Task: estimate the r2SCAN ΔSCF result for an O atom (neighbours Zn at 1.98 Å (which has 4 O), Zn at 2.02 Å (4 O), In at 2.18 Å (6 O), In at 2.23 Å (6 O); 3.78 Å from the defect) at an O vacancy holding one H (charge +1; as H on metal; the missing O was bonded to 4 Zn; nearest metals Zn at 1.9 Å, Zn at 2.0 Å, Zn at 2.0 Å, Zn at 2.8 Å and Zn at 3.1 Å) in a-InZnO (In:Zn = 1:5) (remark: not checked against measurements; a learned potential made the glass; without the cell's charged background, about 0.2 eV higher per unit of positive charge).
Answer: ΔEB(O 1s) with respect to the pristine-film O average -0.10 eV

Task: estimate the r2SCAN ΔSCF on HSE06 geometries result for a C atom (bonded to 1 C at 1.60 Å and 3 Si at 1.88 to 1.92 Å; 1.2 Å from the defect's centre; 1.3 Å into the 4H-SiC from the interface at the Si face (0001) of 4H-SiC) at a regular C-C bond with added H (charge -1; 0.5 Å into the 4H-SiC from the interface at the Si face (0001) of 4H-SiC) in a stack of SiO2/4H-SiC stack with (0001) and (000-1) interfaces (model 4) (remark: atoms' shifts narrowly missed their lab check; one small model of the interface; the named bond stays whole, and another breaks).
Answer: ΔBE(C 1s) vs. the interior average of defect-free 4H-SiC 0.07 eV

Task: estimate the RPBE + Boltzmann transport result for gamma-MoNi3 (a < b setting) (remark: the same calculation in r2SCAN missed its lab check).
Answer: ρa(295 K), phonon-limited 52.0 μΩ·cm, ρph along the b axis at 295 K 10.8 μΩ·cm, electrical resistivity due to phonon scattering at 295 K, current along c 66.5 μΩ·cm and average electrical resistivity over crystal directions at 295 K, phonon scattering only 23.7 μΩ·cm

Task: estimate the rev-vdW-DF2 result for adsorbed Pt(PF3) on the Si-terminated (011) facet of PtSi (axes chosen so that b < a < c).
Answer: q_ads (Bader) -0.58 e, Δφ on adsorption at 1.58 nm² per adsorbate 0.06 eV and highest unscaled harmonic adsorbate frequency ω_max 848 cm^-1

Task: estimate the DFT-r2SCAN result for the CsCl-type RuAl(110) / 7 atomic planes of Ta-terminated rock-salt TaN(111) / CsCl-type RuAl(110) junction (listed from the bottom up, matched at 8:12:8 surface cells, strained by up to 3%, each crystal's close-packed rows turned from the last one's by 7° then 7°) (remark: an idealized interface).
Answer: interlayer distance between the lower RuAl and TaN 2.28 Å, d_min(Al-N) between the bottom RuAl and the TaN 3.64 Å, d_min(Al-Ta) between the bottom RuAl and the TaN 2.74 Å, d_min(Ru-N) between the bottom RuAl and the TaN 3.41 Å and d_min(Ru-Ta) between the bottom RuAl and the TaN 2.47 Å

Task: estimate the DD-PBE0 on HSE06 geometries result for Nb in an interstitial position (Nb_i) in Si (charge +1, spin 1, about C3v symmetry, nucleus: Si with 4 Si at 2.35 to 2.44 Å and 1 Nb at 2.75 Å, 2.75 Å from the atom with the most spin, mean of 3 alike) (remark: sensitive to the k-mesh; the isotropic part lacks core polarization).
Answer: Fermi-contact hyperfine coupling a for silicon-29 -2.88 MHz and anisotropic HF interaction constant b for ²⁹Si (defined by A∥ = a + 2b) -6.87 MHz

Q: What does DFT (LDA) give for m-ZrO2 (P21/c) with Ge on 6.25% of cation sites, layered dopant ordering in contiguous cation planes normal to the polar-phase c axis (unstrained Zr30Ge2O64 supercell) (remark: not checked against measurements)?
A: The mean electronic dielectric constant is 5.26.

Q: What does r2SCAN+rVV10 give for Ti-doped monoclinic Hf0.5Zr0.5O2 (P21/c) with 6.25% of cation sites substituted (-2% biaxial strain relative to the polar phase's (111) plane, lowest-energy orientation for this phase, one Hf15Zr15Ti2O64 SQS cell) (remark: the monoclinic phase is strongly distorted)?
A: The mean Born dynamical charge of Ti is 5.27 e, the mean Born dynamical charge of Hf is 5.22 e, the mean Born dynamical charge of Zr is 5.31 e and the mean Born dynamical charge of O is -2.63 e.

Q: What does r2SCAN-D4//ωB97X-D3(BJ) give for the gas-phase dissociation GaMe(PH3) → GaMe + PH3 (remark: not checked against measurements)?
A: The bond dissociation energy at 0 K is 0.15 eV.

Task: estimate the r2SCAN + a Boltzmann size-effect model result for Heusler Cu2ScAl (monocrystalline with (111) top facet, current flow in the plane of that facet and normal to [10-1], zero surface specularity) (remark: not checked against measurements; its bulk resistivity comes from a calculation that missed its lab check).
Answer: ρ_film (5 nm, 295 K) 30.1 μΩ·cm, ρ_film (10 nm, 295 K) 21.7 μΩ·cm and ρ_film (20 nm, 295 K) 17.2 μΩ·cm

Task: estimate the rev-vdW-DF2 result for Me-amd adsorbed on Al/Ni-terminated NiAl(110) precovered with 4.9 CN per nm² (1.64 nm² cell, Me-amd: N,N'-dimethylacetamidinate) (remark: this method missed its lab check on clean surfaces).
Answer: ΔEf (vs. CH4(g), NH3(g), H2(g)) 2.79 eV

Q: What does LDA on r2SCAN+rVV10 geometries give for a free-standing (100) slab of polar orthorhombic (Pca21) ZrO2 with 2 cation layers (polar axis along c, 2 H2O adsorbed on each surface per 26 Å² cell) (remark: not checked against measurements; sensitive to the arrangement of H)?
A: The unsigned vacuum potential jump ΔV_vac between opposite faces is 0.00 eV.

Task: estimate the rev-vdW-DF2//r2SCAN+rVV10 result for the reaction 1/2 Cl2(g) → Cl(surface) on rearranged form of bare C54-TiSi2(001), after adsorbing 0.6 Cl per nm² (A = 1.57 nm² per surface cell) (remark: not checked against measurements; a rebuilt layer, which a real surface needn't reach).
Answer: avg. reaction energy, zero to current coverage -2.61 eV

Task: estimate the DFT-r2SCAN result for an O atom (bonded to 1 In, 1 Ga and 1 Zn; 3.94 Å from the defect) at an O vacancy (charge 0; the missing O was bonded to 1 In, 1 Ga and 1 Zn; nearest metals Ga at 1.4 Å, Zn at 1.5 Å, In at 2.8 Å, Ga at 3.3 Å and Zn at 3.5 Å) in amorphous 1:1:4 indium-gallium-zinc oxide (remark: such values missed their lab check; a learned potential made the glass).
Answer: ¹⁷O C_Q 5.13 MHz and ηQ 0.75

Task: estimate the DFT-HSE06 result for an O vacancy in a stack of amorphous HfO2 between TiN(001) electrodes (4.3 Å from the electrode's outer plane at interface 2, in the amorphous HfO2, at a site bonded to 3 Hf, 8.6×10¹³ per cm²) (remark: one site in one model; only its sign was checked against measurements).
Answer: shift of the metal/oxide barrier for electrons (positive toward higher effective work function) 0.00 eV

Q: What does DFT-r2SCAN give for an H atom (neighbours In at 1.84 Å (which has 5 O), In at 1.90 Å (5 O); nearest O at 2.52 and 2.56 Å) at interstitial H (charge -1; as H on metal; nearest metals In at 1.8 Å, In at 1.9 Å, Ga at 2.7 Å, Ga at 3.2 Å and In at 3.4 Å) in amorphous 2:2:1 indium-gallium-zinc oxide (remark: such values missed their lab check, which had only other elements; a learned potential made the glass; usually not the lowest form at this charge)?
A: The ²H C_Q is 0.063 MHz and the ηQ is 0.32.

Q: What does RPBE//rev-vdW-DF2 give for Mo(PF3)6 adsorbed on Mo(110) precovered with 6.8 O per nm² (1.75 nm² cell) (remark: the same calculation in rev-vdW-DF2 missed its lab check on clean surfaces)?
A: The adsorption energy (negative values indicate binding) is 0.43 eV and the ΔE_ads relative to the clean surface (positive = weaker adsorption) is 0.05 eV.

Task: estimate the r2SCAN + T-matrix and Boltzmann transport result for substitutional Ge on the Be site (Ge_Be) in alpha-BeO (charge state 0, defect concentration 1×10²⁰ cm⁻³, orientational average) (remark: this method missed its lab check).
Answer: kL (T = 300 K, boundary scattering length 20 nm) 39.7 W/m·K, kL (T = 300 K, boundary scattering length 100 nm) 75.8 W/m·K and kL (T = 300 K, boundary scattering length 1000 nm) 103 W/m·K

Task: estimate the harmonic transition-state theory on RPBE//rev-vdW-DF2 result for the reaction HCl* → Cl* + H* on Rh(111) precovered with 4.0 Cl per nm² (1.01 nm² cell) (remark: an adsorbed state may be short-lived; the saddle is mainly another motion than the bond's breaking; the reactant is unbound in this method, so this means little).
Answer: log10(kf/s⁻¹) at 200 °C 12.8, log10(kf/s⁻¹) at 300 °C 12.9 and log10(kf/s⁻¹) at 400 °C 12.9

Task: estimate the B2GP-PLYP-D3(BJ)//ωB97X-D3(BJ) result for the gas-phase ion-pair formation e⁻ + Pd(allyl)2 → Pd(allyl)⁺ + allyl⁻ + e⁻ (remark: not checked against measurements).
Answer: thermodynamic threshold energy at 0 K 8.95 eV

Q: What does LC-ωPBE-D3(BJ)/SMD//B3LYP-D4 give for the aqueous cleavage of the Si-N bond of Si(NHSiH3)(NH2)2-NHSiH3 (a cluster model of silicon nitride) by acid hydrolysis with H3O⁺ (3 further explicit waters, etchant at 1 mol/L, associative path) (remark: this method missed its lab check; in ωB97M-V/SMD it lies below a neighboring minimum, so is no barrier from that side)?
A: The Gibbs free energy of TS3 (3 H transfers) relative to the separated reactants at 25 °C is -5.8 kJ/mol and the free energy of the H-transfer transition state TS4 relative to the isolated reactants at 25 °C is -1.2 kJ/mol.

Task: estimate the rev-vdW-DF2 result for the reaction MoH* + H* → Mo* + H2* on Si-terminated hexagonal MoSi2(10-11) (remark: this method missed its lab check; probably too high; only an estimate, as no saddle converged).
Answer: activation energy Ea (reference: reactants adsorbed separately) 0.76 eV

Q: What does optB88-vdW//r2SCAN+rVV10 give for an inhibitor layer of methanethiol (bound by MeSH + OH* → CH3S* + H2O) on amorphous Al2O3 with 7.2 OH per nm² (1.11 nm² cell) (remark: r2SCAN+rVV10 missed its lab check on layers' densities and losses; one patch of a glass that a learned potential made; the full layer is unfavourable at 200 °C and 100 Pa; the slab has a lower form)?
A: The coverage-dependent reaction energy per added molecule (3.6 to 4.5 molecules per nm²) is 0.29 eV and the coverage-dependent reaction energy per added molecule (4.5 to 5.4 molecules per nm²) is 0.65 eV.

Task: estimate the r2SCAN with half a core hole result for an O atom (neighbours Zn at 1.98 Å (which has 5 O), Zn at 2.05 Å (4 O), In at 2.08 Å (6 O), In at 2.11 Å (5 O)) in amorphous In-Zn oxide (In:Zn = 1:1) (defect-free, quenched sample 2, 1 eV broadening, energy scale calibrated to ZnO's measured peak) (remark: such values missed their lab check; a learned potential made the glass).
Answer: onset energy of the oxygen K-edge NEXAFS spectrum at the 0.25 Mb level 531.95 eV, center of gravity of the O K-edge absorption from 528 to 548 eV 538.87 eV, photon energy of the 1st of 3 absorption maxima at the oxygen K edge 533.5 eV, O K-edge absorption peak energy (2nd of 3 peaks) 535.0 eV and O K-edge photoabsorption peak location (no. 3 of 3) 538.6 eV